| Compound | Space group | Case | Theory | Remark | Result |
|---|---|---|---|---|---|
| tetragonal WReO6 | P4/mmm | +3% biaxial strain in the (110) plane | PET-MAD-S 1.6 (machine-learned potential) | - | elastic strain energy 30.48 meV per atom; half-trace of the in-plane stress tensor (compression negative) 11.79 GPa |
| MoSi2-type OsAl2 | - | -0.8% biaxial strain in the (001) plane | PET-OMAD-S (machine-learned potential) | - | elastic strain energy 1.850 meV per atom; half-trace of the in-plane stress tensor (compression negative) -2.709 GPa |
| monoclinic RuNiSi2 | P21 | -3% uniaxial strain along [001] | vdW-DF-cx | - | elastic strain energy 9.328 meV per atom; axial stress under uniaxial loading (tensile positive) -8.394 GPa |
| SiGe | P3m1 | +2% biaxial strain in the (0001) plane | Tersoff (force field) | - | elastic strain energy 10.28 meV per atom; half-trace of the in-plane stress tensor (compression negative) 3.756 GPa |
| SnGeSi | Imm2 | +3% uniaxial strain along [100] | GGA-PBE | - | elastic strain energy 5.281 meV per atom; axial stress under uniaxial loading (tensile positive) 2.248 GPa |
| rhombohedral Pt4Au3 | R3m | +3% uniaxial strain along [0001] | PET-OMat-S (machine-learned potential) | - | elastic strain energy 5.856 meV per atom; axial stress under uniaxial loading (tensile positive) 3.848 GPa |
| TiCo2Ni | P4/mmm | -0.8% biaxial strain in the (100) plane | MACE-MPA-0 (machine-learned potential) | - | elastic strain energy 1.618 meV per atom; half-trace of the in-plane stress tensor (compression negative) -2.796 GPa |
| GeSi2O6 | C222 | +3% uniaxial strain along [001], other dimensions held | GGA-PBEsol | - | elastic strain energy 6.572 meV per atom; axial stress under uniaxial loading (tensile positive) 4.765 GPa |
| hexagonal Li2SrHfGe2 | P-62m | -1.2% uniaxial strain along [11-20] | PET-MAD-S 1.6+D3(BJ) (machine-learned potential) | - | elastic strain energy 0.762 meV per atom; axial stress under uniaxial loading (tensile positive) -1.070 GPa |
| CuAu-ordered In0.5Ga0.5Sb | - | -2% biaxial strain in the (001) plane | GGA-PBEsol | - | elastic strain energy 5.823 meV per atom; half-trace of the in-plane stress tensor (compression negative) -1.483 GPa |
| trigonal ordered Mg0.5Zn0.5O | P3m1 | +1.5% uniaxial strain along [0001] | rigid-ion Morse (force field) | - | elastic strain energy 0.625 meV per atom; axial stress under uniaxial loading (tensile positive) 1.198 GPa |
| rhombohedral HfNb4C2N3 | R3m | +0.8% biaxial strain in the (0001) plane | PET-OMat-S (machine-learned potential) | - | elastic strain energy 1.569 meV per atom; half-trace of the in-plane stress tensor (compression negative) 2.856 GPa |
| monoclinic Cu3In2AlO6 | C2/m | +4.5% uniaxial strain along [001] | PET-MAD-S 1.6 (machine-learned potential) | - | elastic strain energy 7.749 meV per atom; axial stress under uniaxial loading (tensile positive) 4.726 GPa |
| rhombohedral silver tantalate | R-3c | +3% uniaxial strain along [1-100] | GGA-PBEsol | - | elastic strain energy 0.075 meV per atom; axial stress under uniaxial loading (tensile positive) 0.602 GPa |
| orthorhombic ordered Sn0.5Si0.5O2 | Cmmm | -4.5% biaxial strain in the (100) plane, other dimensions held | rigid-ion Morse (force field) | - | elastic strain energy 82.39 meV per atom; half-trace of the in-plane stress tensor (compression negative) -32.62 GPa |
| kyanite (Al2SiO5) | P-1 | +2% uniaxial strain along [001] | rigid-ion Morse (force field) | - | elastic strain energy 2.948 meV per atom; axial stress under uniaxial loading (tensile positive) 5.076 GPa |
| α-trizinc divanadate | - | +2.4% biaxial strain in the (100) plane, other dimensions held | r²SCAN | - | elastic strain energy 11.74 meV per atom; half-trace of the in-plane stress tensor (compression negative) 6.983 GPa |
| ordered W0.5Mo0.5Se2 | - | free-standing 2D crystal, +1.6% biaxial strain in its plane | Stillinger-Weber (force field) | - | elastic strain energy 7.012 meV per atom; mean in-plane 2D stress (positive = tensile) 2.169 N/m |
| rhombohedral BaNi2P2O8 | R-3 | +1.5% biaxial strain in the (10-10) plane | SevenNet-0 (machine-learned potential) | - | elastic strain energy 1.948 meV per atom; half-trace of the in-plane stress tensor (compression negative) 1.642 GPa |
| CdMgS2 | R3m | +1.5% biaxial strain in the (0001) plane, other dimensions held | AM05 | - | elastic strain energy 4.285 meV per atom; half-trace of the in-plane stress tensor (compression negative) 1.817 GPa |
| Ga2Al2AsSb3 | R3m | -1.5% biaxial strain in the (0001) plane | GGA-PBEsol | - | elastic strain energy 4.881 meV per atom; half-trace of the in-plane stress tensor (compression negative) -1.879 GPa |
| trigonal SnGeSi4 | P3m1 | +0.75% uniaxial strain along [1-100] | LDA | - | elastic strain energy 0.536 meV per atom; axial stress under uniaxial loading (tensile positive) 1.044 GPa |
| CsCl-type RuSi | Pm-3m | -2% uniaxial strain along [110] | PET-MAD-S 1.6 (machine-learned potential) | - | elastic strain energy 5.003 meV per atom; axial stress under uniaxial loading (tensile positive) -6.538 GPa |
| 3C-carborundum | F-43m | +3.6% uniaxial strain along [110] | Tersoff (force field) | - | elastic strain energy 19.70 meV per atom; axial stress under uniaxial loading (tensile positive) 17.13 GPa |
| cubic perovskite SrNbO3 | Pm-3m | +1.5% biaxial strain in the (110) plane, other dimensions held | PET-OMat-S (machine-learned potential) | - | elastic strain energy 6.916 meV per atom; half-trace of the in-plane stress tensor (compression negative) 5.234 GPa |
| tetragonal ordered PbS0.5Se0.5 | P4/nmm | +1.5% biaxial strain in the (001) plane | LDA | - | elastic strain energy 5.566 meV per atom; half-trace of the in-plane stress tensor (compression negative) 2.181 GPa |
| gamma-gallium monoselenide | - | -0.75% biaxial strain in the (0001) plane | MACE-MPA-0+D3(BJ) (machine-learned potential) | - | elastic strain energy 0.977 meV per atom; half-trace of the in-plane stress tensor (compression negative) -0.869 GPa |
| orthorhombic In3AsSb2 | Imm2 | -1.5% uniaxial strain along [100] | MACE-MPA-0 (machine-learned potential) | - | elastic strain energy 1.235 meV per atom; axial stress under uniaxial loading (tensile positive) -0.783 GPa |
| tetragonal Ca2TiSiO6 | P4/mmm | +1% uniaxial strain along [110], other dimensions held | LAK | - | elastic strain energy 1.150 meV per atom; axial stress under uniaxial loading (tensile positive) 3.792 GPa |
| KLaTi2O6 | P4/mmm | +2.4% biaxial strain in the (001) plane | GGA-PBEsol | doubtful | elastic strain energy 13.32 meV per atom |
| monoclinic ScTaCl8 | P2 | +1% biaxial strain in the (001) plane | LDA | doubtful: it includes the strain energy of another functional's geometry | elastic strain energy 4.066 meV per atom |
| In2PAs | P-4m2 | +2.25% biaxial strain in the (001) plane, other dimensions held | GGA-PBEsol | - | elastic strain energy 9.521 meV per atom; half-trace of the in-plane stress tensor (compression negative) 2.712 GPa |